{"formula": "MoKCs2Br4F2", "sg": "I4/mmm, no. 139", "xc": "DFT-r2SCAN", "formation energy per atom [eV atom⁻¹]": -2.08}
{"formula": "NiMoZrSi3", "sg": "Amm2, no. 38", "xc": "MS-B86bl", "formation energy per atom [eV atom⁻¹]": -0.41}